First-principles data

crystal; symmetry; system; functional; remark; result; experiment
ilmenite-type LiNbO3; R-3; +1.5% uniaxial strain along [1-100]; RS-DDH; -; computed smallest valence-to-conduction band gap at the same k-point 6.122 eV; unstrained LiNbO3 (R3c): smallest direct gap = 4.0 eV (single crystal, 298 K, direct transition)
BaYPdNiO₅; P4mm; -; GGA-PBEsol; -; average volume per atom 12.7 Å^3/atom; -
HfRh₅; Cmmm; under an applied pressure of 8 GPa; GGA-PBEsol; -; average volume per atom 13.9 Å^3/atom; -
InAlS₂; I4̄2d; -; DFT-LDA; doubtful: it includes the strain energy of another functional's geometry; relative total energy (I4/mcm phase taken as zero) 131.8 meV atom⁻¹; -
C₁₈H₁₄N₂O₂Te₂; P2₁/c; -; optB88-vdW; -; electron effective mass 4.16 m_0; -
MgY₃Sn₂; P4/mmm; -; PET-MAD-S 1.6 (machine-learned potential); without LO-TO splitting; highest optical phonon frequency at Γ 205 cm^-1; -
CaReF₆; R3̄; -2.4% [0001] uniaxial strain; GGA-PBEsol; -; "unit-cell parameter c 14.25 Å; mean NN distance 1.988 Å; distance from fluorine to the closest atom in its first coordination shell 1.952 Å; maximum distance from F to its first-shell neighbors 1.952 Å"; -
Ru₃MoN₂; P3m1; -; HSE; -; ΔE_f 0.44 eV atom⁻¹; -
In₃Ga₂N₂As₃; Cm; -; MACE-MPA-0 (machine-learned potential); -; bulk modulus K 66 GPa; -
IrPtNi₂Al₄; R3̄m; -; GGA-PBEsol; without LO-TO splitting; highest optical phonon frequency at Γ 337 cm^-1; -
Ca₃YNP₂; Immm; -; TASK; -; electron effective mass 0.34 m_0; -
SrTaNO₂; Ima2; -4.5% biaxial strain parallel to (001); r²SCAN; -; "strain energy per atom 72.27 meV atom⁻¹; mean in-plane stress σ_∥ (positive = tensile) -17.24 GPa"; -
Pb6CdSnSe8; P2/m; -0.5% uniaxial strain along [100]; r²SCAN; -; average volume per atom 28.3 Å^3/atom; -
Ni₃AgCuGa₃; Pmm2; +0.75% biaxial strain parallel to (100); SG4; -; density of states within about 0.2 eV of the Fermi energy 0.498 states/eV per atom; -
MnSn₆; Cmcm; under an applied pressure of 4 GPa; r²SCAN; -; "maximum distance from Mn to its first-shell neighbors 3.248 Å; ΔV/V -6.562 %"; -
FePt₂Ni; P4/mmm; +1.5% biaxial strain parallel to (001); PBEsol+DMFT; -; "maximum dynamically screened moment of a d shell in the paramagnetic state 2.841 μB; max. d-shell μ_inst 2.998 μB"; -
Hf₂PtNiGe₂; R3m; lattice parameters set to Ti₂PtNiGe₂ values; mTASK; -; electron effective mass 0.70 m_0; -
Pb₄Zr₃O₁₀; I4/mmm; -; r²SCAN; -; electron effective mass 0.42 m_0; -
C6H2Ga2Cl2O4; P-1; +1.6% uniaxial strain along [100]; r²SCAN+D3(BJ); -; "strain energy per atom 0.011 meV atom⁻¹; uniaxial stress (tension positive) 0.029 GPa"; -
TaRu₄Al₃; Cmmm; -; GGA-PBEsol; -; ΔE_f -0.69 eV atom⁻¹; -
Co2Pt2Rh3; R3m; on the lattice of Co2Pt2Cu3; GGA-PBEsol; -; total magnetic moment per atom 0.54 μ_B/atom; -
Fe₇GaAl₄; P3̄m1; -; HSE; -; total magnetic moment per atom 1.54 μ_B/atom; -
Hf₂ZrSnS₈; P1̄; chemically ordered, C2/m; HSE06+D3(BJ); -; computed VBM–CBM gap 1.52 eV; -
Mg₃V₂Se₈; R3̄m; -; r²SCAN; -; computed smallest valence-to-conduction band gap at the same k-point 0.584 eV; -
TaNb₆Co₆; R3̄m; -; SevenNet-l3i5 (machine-learned potential); -; "C44 26.22 GPa; isotropic Poisson ratio (VRH) 0.407; speed of sound (longitudinal, polycrystalline) 5.304 km/s; v_t (polycrystal) 2.104 km/s; elastic Debye temperature θ_D 291.2 K"; -
NbRu₅Al₄; P4/mmm; under an applied pressure of 6 GPa; r²SCAN; -; "a 3.019 Å; unit-cell parameter c 14.82 Å; crystal density 8.682 g cm⁻³; mean NN distance 2.584 Å; distance from aluminum to the closest atom in its first coordination shell 2.544 Å; maximum distance from Al to its first-shell neighbors 3.101 Å"; -
Hf2FeIn; P4/mmm; -; PBEsol+DMFT; -; "maximum dynamically screened moment of a d shell in the paramagnetic state 0.355 μB; max. d-shell μ_inst 1.713 μB; ratio of the quasiparticle effective mass to the band mass 1.185"; -
Zr2SiGe3; C2; -; PET-OMAD-S (machine-learned potential); -; ΔE_f -0.64 eV atom⁻¹; -
Cd₃BeS₂Te₂; Pm; -1.5% biaxial strain parallel to (001); HSE; -; "computed smallest valence-to-conduction band gap at the same k-point 1.229 eV; m_h* (harmonic average over directions) 0.315 m_0; strain energy per atom 3.984 meV atom⁻¹; mean in-plane stress σ_∥ (positive = tensile) -1.459 GPa"; -
Sr2CaNAs; P4/mmm; -; PET-OMat-S (machine-learned potential); -; "C44 41.22 GPa; isotropic Poisson ratio (VRH) 0.188; speed of sound (longitudinal, polycrystalline) 5.160 km/s; v_t (polycrystal) 3.199 km/s; elastic Debye temperature θ_D 358.2 K"; -
YCoGa₅; P4/mmm; -; GGA-PBEsol; -; density of states within about 0.2 eV of the Fermi energy 0.270 states/eV per atom; -
CaCd; Pnma; lattice parameters set to CaZn values; MACE-MPA-0 (machine-learned potential); -; bulk modulus K 42 GPa; -